Calculated properties

With MS-B86bl, we obtain for neutral O at an interstitial site in Hf$_{4}$SnC$_{2}$Bi [No. 187] (32-atom simulation cell) an electronic density of states near the Fermi level (within about 0.4 eV) of 0.358 states/eV per atom.